Formula  Case  Theory  Remark  Surface stress along the cell's 5.11 Å edge (positive if tensile) [N/m]  Surface stress perpendicular to the cell's 5.11 Å edge (positive if tensile) [N/m]  Magnitude of the shear surface stress along the cell's 5.11 Å edge [N/m]
isolated slab with 3 metal-atom layers built from bulk P21/c Hf₀.₅Zr₀.₅O₂ in the (001) orientation  clean surfaces, Hf and Zr occupying alternate lattice planes  r2SCAN+rVV10  not checked against measurements; it may have no barrier to the lower form; only metastable  2.10  2.16  4.00